Calculated properties

r2SCAN gives the (120) surface of Dy11Ni4In9 (Cmmm, #65) (nonmagnetic calculation) a work function of 3.63 eV.
r²SCAN+D4 predicts that the (20-1) surface of Nb2PtTe6 (C2/m) has a work function of 4.74 eV.
r2SCAN predicts that the (112) surface of La2CoSb4 (P-4m2) has a work function of 3.96 eV.
r2SCAN gives the (100) surface of Zr4Zn2O (C2/m) a work function of 3.86 eV.
r2SCAN predicts that the (131) surface of LaRhGe2 (Cmcm) has a work function of 3.75 eV.
r2SCAN gives the (110) surface of Pu2AlSi2 (Immm) a work function of 4.14 eV.
r²SCAN+rVV10 gives the (110) surface of LiSn4Se5 (I4/m, #87) a work function of 4.58 eV.
r2SCAN predicts that the (110) surface of RhIrB (Pnma) has a work function of 5.06 eV.
r2SCAN predicts that the (01-13) surface of MgZr5Ru6 (P-3m1, #164) has a work function of 4.07 eV.
r2SCAN gives the (40-1) surface of Fe5Pd7 (C2/m, #12) a work function of 4.56 eV.
r²SCAN+rVV10 gives the (0001) surface of CsSn6Te8 (P-3, #147) a work function of 4.76 eV.
r2SCAN predicts that the (001) surface of CaNi2Sn (Pmma, #51) (nonmagnetic calculation) has a work function of 3.60 eV.
r2SCAN gives the (01-15) surface of Ho4BS3 (R-3m) a work function of 2.48 eV.
r²SCAN+rVV10 gives the (10-10) surface of Ti2Nb3Mo4 (P-3m1, #164) a work function of 3.90 eV.
r2SCAN predicts that the (131) surface of MnPt5 (Cmmm, #65) has a work function of 5.34 eV.
r2SCAN gives the (10-10) surface of Ti6Ga2C (P-3m1) a work function of 4.21 eV.
r2SCAN predicts that the (011) surface of MnP-type NiSi (Pnma) (no spin) has a work function of 4.79 eV. In experiments on NiSi (Pnma), the work function is 4.82 eV.
r2SCAN gives the (11-20) surface of Hf2Pt3Zn (P-3m1, #164) a work function of 4.15 eV.
r²SCAN+rVV10 gives the (110) surface of PdAu3 (I4/mmm) a work function of 5.05 eV.
r2SCAN gives the (102) surface of ω-IrCu2Al7 a work function of 4.29 eV.
r2SCAN gives the (01-12) surface of V2N (divanadium nitride) (P-3m1, #164) a work function of 3.58 eV.
r2SCAN gives the (10-14) surface of Y2N (R-3m, #166) a work function of 2.75 eV.
r2SCAN predicts that the (0001) surface of Zr2PbN (P63/mmc) has a work function of 4.67 eV.
r2SCAN gives the (100) surface of Y2Au2In (P4/mbm, #127) a work function of 4.13 eV.